Relaxed structures from a DFT study of Fe on Ga's site at the Sb core of the 30° Shockley partial in GaSb (F-43m)

They can include metastable forms and reference structures, such as a clean host or a free molecule. Learned potentials proposed many of the starting structures, and made any amorphous part.

The defect in the dipole's cell (FeGa287Sb288, charge -1, net moment 4 μB), relaxed in r2SCAN:
576
Lattice="23.1983 -21.2788 1.0439 21.9976 21.2788 -0.9209 0 0 17.3492" pbc="T T T"
Sb 13.516 10.182 -0.388
Ga 31.054 11.098 -0.298
Sb 18.606 6.64 -0.198
Sb 26.126 6.618 -0.161
Ga 21.117 7.513 -0.162
Ga 28.619 7.501 -0.218
Sb 28.588 10.146 -0.218
Sb 21.087 10.168 -0.175
Ga 23.595 11.046 -0.168
Ga 16.043 11.055 -0.248
Sb 16.07 13.719 -0.219
Ga 26.098 14.582 -0.16
Sb 23.706 3.081 -0.078
Ga 18.672 3.987 -0.127
Ga 26.198 3.968 -0.104
Sb 23.594 13.703 -0.13
Ga 18.594 14.596 -0.142
Sb 26.13 17.239 -0.083
Sb 18.661 17.254 -0.054
Ga 21.185 18.152 -0.025
Sb 14.024 -0.477 0.142
Ga 23.824 0.428 0.051
Ga 16.462 0.454 0.055
Ga 13.998 -3.14 0.298
Ga 29.063 -3.094 0.263
Sb 31.691 -7.501 0.433
Sb 34.227 -3.875 0.433
Fe 11.606 -6.859 0.481
Ga 34.21 -6.561 0.535
Sb 11.647 -4.295 0.491
Sb 9.119 -7.565 0.669
Ga 6.625 -3.142 0.771
Ga 36.775 -3.034 0.929
Sb 6.656 -0.459 0.934
Ga 4.222 0.475 1.047
Sb 44.599 -0.459 1.182
Ga 42.124 0.446 1.246
Sb 4.569 3.119 1.306
Sb 36.935 -0.389 1.406
Ga 7.125 3.988 1.376
Sb 7.18 6.651 1.479
Ga 37.317 4.061 1.622
Sb 37.351 6.698 1.656
Ga 9.717 7.501 1.69
Sb 12.358 3.042 1.829
Sb 34.832 3.223 1.827
Ga 32.361 7.576 1.801
Sb 32.344 10.209 1.825
Ga 12.256 11.099 1.753
Ga 14.864 3.975 1.946
Sb 14.81 6.636 1.861
Sb 29.888 6.636 1.94
Sb 17.311 10.177 1.935
Sb 10.37 -0.69 1.994
Ga 29.947 3.982 2.007
Sb 22.372 6.622 2.017
Ga 17.329 7.518 1.956
Ga 24.873 7.502 2.009
Sb 24.839 10.154 1.999
Ga 27.338 11.034 1.955
Ga 19.828 11.053 1.991
Sb 19.841 13.711 2.03
Sb 27.318 13.684 1.999
Ga 22.353 14.594 2.049
Sb 32.52 -0.434 2.132
Sb 19.94 3.089 2.066
Sb 27.463 3.087 2.067
Ga 22.441 3.969 2.078
Sb 22.406 17.252 2.137
Ga 24.916 18.146 2.112
Sb 25.13 -0.455 2.21
Ga 20.091 0.439 2.24
Ga 27.621 0.434 2.168
Ga 22.768 -17.267 2.348
Sb 17.606 -0.455 2.284
Ga 12.733 0.431 2.254
Sb 20.264 -18.166 2.381
Sb 22.833 -14.611 2.428
Ga 25.344 -13.726 2.44
Ga 22.825 -6.643 2.437
Sb 22.767 -3.988 2.368
Ga 17.738 -3.112 2.392
Ga 25.269 -3.107 2.373
Ga 17.845 -13.703 2.494
Sb 17.847 -11.055 2.517
Sb 25.368 -11.067 2.471
Ga 20.345 -10.176 2.472
Ga 27.882 -10.187 2.518
Sb 20.324 -7.523 2.451
Sb 27.876 -7.527 2.491
Ga 15.275 -6.675 2.534
Sb 15.261 -4.015 2.466
Sb 30.352 -3.978 2.476
Ga 32.862 -3.051 2.529
Ga 30.391 -6.638 2.574
Ga 10.362 -3.293 2.574
Sb 32.941 -11.096 2.684
Ga 12.85 -10.186 2.684
Sb 12.791 -7.56 2.654
Sb 35.477 -7.499 2.739
Ga 34.81 0.71 2.661
Ga 7.812 -6.739 2.81
Sb 7.857 -4.088 2.882
Ga 38.01 -6.652 2.983
Ga 8.123 0.445 2.989
Sb 38.066 -3.991 3.071
Ga 40.616 -3.126 3.168
Sb 3.054 -0.463 3.219
Ga 0.582 0.453 3.286
Sb 40.891 -0.472 3.4
Ga 38.424 0.396 3.503
Sb 8.434 3.064 3.529
Sb 38.539 3.087 3.733
Ga 10.999 3.884 3.921
Sb 10.995 6.576 3.892
Ga 36.113 7.556 3.851
Ga 33.627 4.174 3.988
Sb 33.589 6.779 3.981
Ga 13.515 7.502 4.004
Sb 13.517 10.182 3.95
Ga 31.099 11.061 4.018
Sb 18.597 6.629 4.142
Ga 28.636 7.52 4.113
Sb 28.602 10.169 4.112
Ga 16.039 11.062 4.091
Sb 16.059 13.729 4.124
Sb 16.149 3.087 4.158
Sb 31.209 3.092 4.16
Ga 18.663 3.972 4.214
Ga 26.204 3.97 4.231
Sb 26.142 6.625 4.173
Ga 21.108 7.507 4.177
Sb 21.085 10.164 4.163
Ga 23.593 11.047 4.17
Sb 23.597 13.705 4.21
Ga 18.585 14.597 4.203
Ga 26.101 14.59 4.18
Sb 26.165 17.251 4.249
Ga 31.276 0.412 4.312
Sb 23.712 3.086 4.256
Sb 18.641 17.255 4.297
Ga 21.163 18.15 4.319
Sb 21.391 -0.452 4.394
Sb 28.806 -0.455 4.392
Ga 16.287 0.44 4.423
Ga 23.876 0.435 4.372
Sb 24.001 -18.162 4.51
Ga 26.523 -17.263 4.526
Ga 21.504 -3.106 4.527
Sb 13.789 -0.485 4.537
Ga 19.022 -17.27 4.57
Sb 19.082 -14.613 4.642
Sb 26.596 -14.606 4.613
Ga 21.582 -13.724 4.606
Sb 21.597 -11.067 4.636
Ga 24.103 -10.184 4.636
Sb 24.087 -7.528 4.615
Ga 26.597 -6.651 4.644
Ga 19.069 -6.649 4.623
Sb 19.014 -3.995 4.556
Sb 26.542 -3.996 4.565
Ga 14.004 -3.138 4.633
Ga 29.048 -3.1 4.608
Ga 29.119 -13.725 4.68
Sb 29.156 -11.06 4.702
Ga 16.599 -10.181 4.701
Sb 16.577 -7.533 4.678
Sb 14.118 -11.095 4.8
Ga 31.682 -10.177 4.825
Sb 31.698 -7.5 4.768
Ga 11.569 -6.676 4.835
Sb 11.519 -3.998 4.846
Sb 34.247 -3.877 4.768
Ga 34.218 -6.563 4.868
Sb 9.076 -7.57 4.973
Ga 6.683 -3.153 5.091
Ga 36.818 -3.078 5.245
Sb 6.922 -0.482 5.206
Ga 34.9 0.702 5.174
Ga 4.423 0.448 5.335
Sb 44.513 -0.46 5.554
Ga 42.035 0.448 5.634
Sb 4.597 3.107 5.631
Sb 37.184 -0.46 5.689
Ga 7.14 3.978 5.692
Sb 7.191 6.644 5.803
Ga 37.347 4.058 5.921
Sb 37.366 6.692 5.995
Ga 9.723 7.5 6.021
Sb 34.875 3.199 6.077
Ga 12.255 11.101 6.09
Sb 12.32 3.023 6.185
Sb 14.797 6.618 6.204
Ga 32.356 7.58 6.185
Sb 32.34 10.214 6.187
Ga 14.845 3.95 6.291
Ga 29.939 3.987 6.306
Sb 29.882 6.641 6.278
Ga 17.319 7.506 6.294
Ga 24.879 7.503 6.34
Sb 17.307 10.168 6.269
Sb 24.843 10.156 6.334
Ga 19.825 11.046 6.328
Ga 27.343 11.032 6.293
Sb 27.329 13.682 6.333
Sb 32.747 -0.377 6.413
Sb 19.946 3.09 6.401
Sb 27.456 3.088 6.407
Ga 22.446 3.971 6.414
Sb 22.377 6.624 6.351
Sb 19.842 13.704 6.365
Ga 22.353 14.593 6.385
Ga 24.926 18.153 6.435
Ga 20.119 0.44 6.536
Sb 22.415 17.251 6.463
Sb 17.641 -0.459 6.555
Sb 25.095 -0.458 6.577
Ga 27.572 0.435 6.551
Sb 20.248 -18.165 6.725
Ga 22.757 -17.266 6.691
Sb 22.765 -3.99 6.711
Ga 17.751 -3.113 6.715
Ga 25.265 -3.109 6.714
Sb 22.827 -14.609 6.768
Ga 17.856 -13.704 6.827
Ga 25.338 -13.718 6.78
Sb 25.369 -11.06 6.808
Ga 20.351 -10.176 6.812
Sb 20.327 -7.524 6.795
Sb 27.887 -7.517 6.827
Ga 22.826 -6.644 6.779
Sb 15.272 -4.017 6.794
Sb 30.376 -3.956 6.807
Ga 12.568 0.415 6.756
Sb 17.854 -11.056 6.859
Ga 27.886 -10.178 6.858
Ga 15.318 -6.672 6.853
Ga 30.406 -6.622 6.907
Ga 32.89 -3.012 6.851
Sb 32.943 -11.098 7.02
Ga 12.853 -10.226 6.965
Sb 12.836 -7.588 6.961
Sb 35.471 -7.498 7.081
Ga 10.314 -3.267 7.125
Ga 7.827 -6.732 7.168
Ga 38.001 -6.647 7.335
Sb 7.822 -4.09 7.257
Sb 38.046 -3.984 7.439
Ga 40.591 -3.115 7.52
Sb 3.111 -0.454 7.479
Ga 7.942 0.474 7.496
Ga 0.635 0.454 7.563
Sb 10.292 -0.674 7.748
Sb 40.769 -0.452 7.797
Ga 38.282 0.483 7.943
Sb 8.395 3.087 7.886
Sb 38.513 3.14 8.088
Sb 10.984 6.581 8.233
Ga 36.112 7.564 8.183
Ga 10.978 3.894 8.27
Ga 33.642 4.012 8.299
Sb 33.626 6.668 8.308
Ga 13.508 7.503 8.342
Sb 13.515 10.181 8.286
Ga 16.042 11.054 8.427
Ga 31.081 11.067 8.367
Sb 16.169 3.085 8.494
Sb 31.176 3.122 8.486
Ga 18.67 3.983 8.548
Sb 18.605 6.637 8.477
Sb 26.131 6.624 8.513
Ga 21.116 7.511 8.513
Ga 28.627 7.506 8.456
Sb 21.087 10.167 8.5
Sb 28.596 10.157 8.453
Ga 23.595 11.046 8.507
Sb 16.068 13.719 8.457
Sb 23.596 13.702 8.546
Ga 18.592 14.596 8.534
Ga 26.099 14.584 8.516
Ga 31.405 0.48 8.556
Sb 23.708 3.084 8.597
Ga 26.202 3.972 8.57
Sb 26.125 17.241 8.591
Sb 18.661 17.254 8.621
Ga 21.185 18.152 8.649
Sb 21.338 -0.452 8.745
Sb 28.912 -0.445 8.689
Ga 16.459 0.446 8.73
Ga 23.826 0.431 8.726
Sb 24.012 -18.162 8.839
Sb 14.017 -0.487 8.82
Ga 19.02 -17.267 8.916
Ga 26.534 -17.266 8.85
Sb 26.601 -14.608 8.941
Ga 21.581 -13.724 8.947
Sb 19.001 -3.99 8.898
Sb 26.554 -3.986 8.9
Ga 21.493 -3.105 8.865
Ga 29.064 -3.095 8.938
Sb 19.08 -14.61 8.984
Ga 29.127 -13.736 9.01
Sb 21.604 -11.067 8.975
Sb 29.157 -11.068 9.037
Ga 16.593 -10.186 9.038
Ga 24.109 -10.181 8.975
Sb 16.568 -7.534 9.023
Sb 24.099 -7.525 8.951
Ga 19.061 -6.645 8.961
Ga 26.608 -6.642 8.979
Ga 14.037 -3.152 8.975
Sb 14.097 -11.068 9.136
Sb 31.691 -7.501 9.107
Sb 34.227 -3.875 9.108
Ga 31.68 -10.179 9.16
Ga 11.615 -6.834 9.171
Ga 34.209 -6.561 9.209
Sb 11.627 -4.219 9.176
Sb 9.08 -7.58 9.32
Ga 6.616 -3.137 9.447
Ga 36.774 -3.034 9.605
Sb 6.654 -0.457 9.608
Ga 4.219 0.476 9.721
Sb 44.599 -0.459 9.857
Ga 42.124 0.446 9.921
Sb 4.569 3.119 9.98
Ga 7.125 3.986 10.05
Sb 36.935 -0.389 10.082
Sb 7.18 6.649 10.153
Ga 37.318 4.057 10.299
Sb 37.355 6.694 10.336
Ga 9.716 7.501 10.365
Ga 12.255 11.099 10.427
Sb 12.36 3.042 10.504
Sb 34.832 3.224 10.503
Sb 14.811 6.635 10.536
Ga 32.365 7.571 10.478
Sb 32.344 10.208 10.51
Ga 14.865 3.975 10.621
Sb 29.89 6.638 10.616
Ga 17.329 7.517 10.63
Sb 17.311 10.177 10.609
Ga 27.347 11.037 10.633
Sb 10.369 -0.681 10.675
Sb 19.942 3.091 10.74
Sb 27.464 3.09 10.742
Ga 29.949 3.984 10.682
Sb 22.375 6.625 10.691
Ga 24.878 7.505 10.683
Sb 24.846 10.158 10.672
Ga 19.828 11.053 10.666
Sb 19.841 13.711 10.705
Sb 27.338 13.688 10.666
Ga 22.353 14.594 10.725
Sb 32.52 -0.433 10.808
Ga 27.623 0.436 10.843
Ga 22.443 3.971 10.752
Sb 22.406 17.252 10.812
Ga 24.916 18.147 10.79
Sb 25.131 -0.454 10.885
Ga 12.736 0.433 10.935
Ga 20.094 0.441 10.915
Ga 22.768 -17.267 11.023
Sb 22.77 -3.987 11.043
Ga 25.271 -3.106 11.047
Sb 17.608 -0.452 10.961
Sb 20.264 -18.167 11.057
Sb 22.833 -14.611 11.104
Ga 25.344 -13.726 11.115
Sb 25.368 -11.068 11.147
Ga 20.351 -10.177 11.146
Sb 20.336 -7.524 11.123
Ga 22.834 -6.641 11.11
Ga 17.751 -3.107 11.067
Ga 17.849 -13.707 11.169
Sb 17.853 -11.059 11.195
Ga 27.883 -10.186 11.193
Sb 27.877 -7.527 11.167
Ga 15.317 -6.665 11.203
Ga 30.391 -6.638 11.249
Sb 15.271 -4.009 11.155
Sb 30.352 -3.978 11.151
Ga 32.862 -3.051 11.204
Ga 12.855 -10.219 11.339
Ga 10.345 -3.272 11.29
Ga 34.81 0.71 11.337
Sb 32.94 -11.097 11.359
Sb 12.838 -7.579 11.356
Sb 35.476 -7.499 11.414
Ga 7.838 -6.72 11.517
Sb 7.847 -4.075 11.563
Ga 38.009 -6.652 11.658
Sb 38.066 -3.991 11.746
Ga 8.116 0.446 11.669
Ga 40.616 -3.126 11.843
Sb 3.054 -0.462 11.895
Ga 0.582 0.453 11.961
Sb 40.89 -0.471 12.075
Ga 38.424 0.397 12.179
Sb 8.434 3.065 12.204
Sb 38.539 3.087 12.411
Ga 36.113 7.567 12.523
Ga 11 3.884 12.596
Sb 10.995 6.576 12.566
Sb 13.517 10.182 12.625
Ga 33.627 4.179 12.664
Sb 33.59 6.785 12.661
Ga 13.515 7.502 12.678
Ga 31.103 11.065 12.711
Sb 16.15 3.089 12.834
Sb 31.21 3.095 12.835
Sb 18.598 6.63 12.816
Sb 26.144 6.627 12.848
Ga 28.638 7.523 12.791
Sb 21.087 10.166 12.836
Sb 28.605 10.172 12.791
Ga 23.596 11.048 12.844
Ga 16.039 11.063 12.766
Sb 16.059 13.729 12.798
Sb 23.714 3.088 12.931
Ga 18.664 3.974 12.889
Ga 26.205 3.972 12.906
Ga 21.11 7.509 12.851
Sb 23.605 13.706 12.88
Ga 18.585 14.597 12.877
Ga 26.112 14.59 12.853
Sb 26.165 17.25 12.926
Ga 23.878 0.437 13.046
Ga 31.277 0.414 12.987
Sb 18.641 17.255 12.972
Ga 21.163 18.15 12.995
Sb 28.807 -0.454 13.067
Sb 21.394 -0.45 13.069
Ga 16.289 0.442 13.101
Sb 24.001 -18.162 13.186
Ga 19.022 -17.27 13.246
Ga 26.523 -17.263 13.201
Sb 19.018 -3.992 13.234
Sb 26.542 -3.995 13.24
Ga 21.507 -3.103 13.201
Sb 13.79 -0.481 13.217
Sb 19.083 -14.613 13.32
Sb 26.596 -14.606 13.288
Ga 21.582 -13.724 13.282
Sb 21.597 -11.066 13.313
Ga 24.103 -10.184 13.311
Sb 24.087 -7.527 13.292
Ga 26.597 -6.65 13.32
Ga 19.084 -6.645 13.292
Ga 14.008 -3.134 13.324
Ga 29.048 -3.099 13.282
Ga 29.119 -13.725 13.354
Sb 29.156 -11.06 13.376
Ga 16.603 -10.178 13.373
Sb 16.598 -7.53 13.351
Sb 31.697 -7.5 13.443
Sb 34.246 -3.877 13.442
Sb 14.118 -11.081 13.478
Ga 31.681 -10.177 13.5
Ga 11.58 -6.665 13.523
Ga 34.218 -6.563 13.543
Sb 11.522 -3.989 13.536
Sb 9.088 -7.567 13.67
Ga 6.683 -3.153 13.788
Ga 34.9 0.705 13.849
Ga 36.817 -3.078 13.92
Sb 6.921 -0.482 13.888
Ga 4.423 0.448 14.012
Sb 44.513 -0.459 14.229
Ga 42.035 0.449 14.309
Sb 4.597 3.108 14.307
Sb 37.183 -0.46 14.364
Ga 7.139 3.98 14.368
Sb 7.191 6.645 14.477
Ga 37.344 4.067 14.595
Sb 37.361 6.703 14.671
Ga 9.724 7.5 14.696
Sb 34.875 3.202 14.752
Ga 12.255 11.101 14.765
Sb 12.322 3.028 14.859
Sb 14.799 6.621 14.878
Ga 32.356 7.598 14.864
Sb 17.308 10.17 14.943
Sb 32.343 10.231 14.881
Ga 14.846 3.954 14.966
Ga 29.94 3.991 14.981
Sb 22.377 6.625 15.025
Sb 29.885 6.645 14.955
Ga 17.32 7.508 14.968
Ga 24.878 7.503 15.015
Sb 24.843 10.156 15.008
Ga 19.827 11.047 15.002
Ga 27.343 11.033 14.974
Sb 19.845 13.705 15.037
Sb 27.333 13.682 15.008
Sb 32.747 -0.375 15.088
Sb 19.948 3.092 15.076
Sb 27.457 3.09 15.082
Ga 22.447 3.972 15.089
Ga 22.357 14.593 15.056
Sb 22.416 17.251 15.137
Ga 24.926 18.151 15.113
Sb 17.643 -0.455 15.231
Ga 20.121 0.442 15.21
Ga 27.573 0.436 15.225
Sb 25.095 -0.457 15.251
Sb 20.248 -18.164 15.4
Ga 22.757 -17.265 15.366
Sb 22.827 -14.609 15.444
Sb 22.764 -3.989 15.387
Ga 17.747 -3.11 15.391
Ga 25.264 -3.109 15.389
Ga 12.568 0.423 15.437
Ga 17.853 -13.699 15.502
Ga 25.338 -13.717 15.455
Sb 17.849 -11.051 15.538
Sb 25.368 -11.059 15.484
Ga 20.346 -10.174 15.487
Ga 27.885 -10.178 15.533
Sb 20.323 -7.521 15.474
Sb 27.886 -7.516 15.503
Ga 15.311 -6.674 15.506
Ga 22.823 -6.644 15.455
Sb 15.273 -4.014 15.481
Sb 30.375 -3.956 15.482
Ga 32.89 -3.011 15.526
Ga 12.852 -10.178 15.637
Ga 30.405 -6.621 15.582
Sb 32.943 -11.098 15.695
Sb 12.837 -7.544 15.653
Sb 35.472 -7.498 15.756
Ga 10.336 -3.266 15.838
Ga 7.837 -6.743 15.884
Sb 7.838 -4.096 15.939
Ga 38.002 -6.647 16.009
Sb 38.046 -3.984 16.114
Ga 40.591 -3.114 16.194
Sb 3.111 -0.455 16.155
Ga 0.636 0.454 16.238
Ga 7.943 0.479 16.175
Sb 10.292 -0.667 16.422
Sb 40.768 -0.451 16.471
Ga 38.282 0.486 16.617
Sb 8.393 3.092 16.561
Sb 38.511 3.145 16.76
Ga 10.978 3.895 16.946
Sb 10.985 6.582 16.908
Ga 36.106 7.587 16.858
Ga 33.642 4.018 16.974
Sb 33.626 6.673 16.982
Ga 13.509 7.503 17.017
Ga 31.404 0.481 17.23
Sb 16.172 3.092 17.169
Sb 31.176 3.124 17.16
Sb 21.336 -0.454 17.42
Sb 28.912 -0.445 17.364
Sb 24.013 -18.162 17.513
Ga 26.534 -17.266 17.526
Ga 21.489 -3.106 17.541
Ga 19.018 -17.265 17.591
Sb 26.601 -14.608 17.615
Ga 21.579 -13.722 17.622
Ga 24.106 -10.181 17.65
Sb 24.095 -7.524 17.628
Ga 19.044 -6.647 17.638
Sb 18.997 -3.991 17.573
Sb 26.553 -3.986 17.575
Sb 19.077 -14.608 17.659
Ga 29.127 -13.736 17.684
Sb 21.6 -11.065 17.65
Sb 29.157 -11.068 17.711
Ga 16.579 -10.175 17.713
Sb 16.549 -7.525 17.698
Ga 26.605 -6.643 17.655
Sb 14.08 -11.046 17.815
Ga 31.68 -10.18 17.835
